Computed values

PdHfSb (Pnma), Mn in dilute solid solution / r²SCAN (remark: it replaces Pd) / solution enthalpy at the solid solubility limit 0.11 eV / solute relaxation volume -1.2 Å³ per solute atom / magnetic moment of the solute atom 3.1 Bohr magnetons
wurtzite InP (P63mc), interstitial H / r2SCAN+rVV10 with HSE06 band edges / ε(+/-) − E_v 1.14 eV / E_c − ε(+/-) 0.34 eV
SiSe2 (I-42d), silicon-site boron (BSi) / r2SCAN+rVV10 with HSE06 band edges (remark: further charges may be stable) / unpaired-spin count for q = 0 1 / unpaired-spin count for q = -1 0.00
SnCd2SiAs4 (I-4), arsenic-site oxygen (OAs), in the growth environment that most promotes this defect / r2SCAN+rVV10 with HSE06 band edges (remark: further charges may be stable) / defect formation energy of the +1 charge state for E_F at the valence band edge 1.99 eV / defect formation energy of the 0 charge state for E_F at the valence band edge 2.55 eV / defect formation energy of the -1 charge state for E_F at the valence band edge 2.91 eV / defect formation energy of the -2 charge state for E_F at the valence band edge 4.66 eV
(100)-oriented RhCr3N surface (Pm-3m), Cr2N-terminated, with CrRh beneath / r²SCAN / E_vac − E_F 4.06 eV
(100)-oriented CuLaSb2 surface (P4/nmm), CuLaSb2-terminated, with CuLaSb2 beneath / r2SCAN+rVV10 / E_vac − E_F 3.81 eV
(20-1)-oriented Ga2Se5 surface (C2/m), Se-terminated, with Se and Ga beneath, from the bulk band edges / r2SCAN+rVV10 / IP 5.50 eV
(010)-oriented W5Nb surface (Cmmm), terminated by 2 W, with 2 W beneath / r²SCAN / E_vac − E_F 4.08 eV
ScYSe3 (C2/m), excess electron self-trapped as a small polaron / r2SCAN+rVV10 (remark: no self-trapped carrier was found) / energy gain upon self-trapping 0.00 eV
(10-11)-oriented V2Zn2BaO8 surface (P-3), O-terminated, with Zn beneath, from the bulk band edges / HSE06 / EA 2.52 eV
(10-11)-oriented Ba3TeS2 surface (P-3m1), terminated by a half layer of Ba, with S, Ba and Te beneath / r2SCAN+rVV10 / E_surf 0.61 J/m2
(110)-oriented Zn5Ba surface (Cmcm), terminated by a half layer of Zn, with Ba beneath / r²SCAN / E_vac − E_F 2.63 eV